Calculated properties

According to r2SCAN meta-GGA, AlTi6O3 in I4mm has a compression modulus of 163 GPa. According to r²SCAN+rVV10, PtGaSe in No. 198 has a compression modulus of 126 GPa. At the DFT (PBEsol) level, Zr2Ge in I4/mcm shows a compression modulus of 130 GPa. According to r²SCAN+U, Cr8PaTiSn7As7O48 in No. 1 has a compression modulus of 219 GPa.